DFT (LDA) run on monoclinic I₄KRb₂Tl in P2/m, no. 10 finished: lowest optical phonon at the zone centre (negative if imaginary) = 20.90 cm⁻¹